At the r2SCAN+rVV10 level, a single Pd adatom on Pt(111) (remark: the program warned about an electronic state) shows a nearest-neighbour distance to Pt at the saddle point for the most facile hop of 2.52 angstrom, an adatom height at the transition state of the easiest hop, relative to the clean surface's outermost atom of 1.96 angstrom, a QTAIM (Bader) charge at the saddle point of the lowest-barrier hop of 0.16 e and a magnitude of the Hirshfeld atomic spin population N↑ − N↓ of the adatom at the easiest hop's saddle point of 0.00 μB.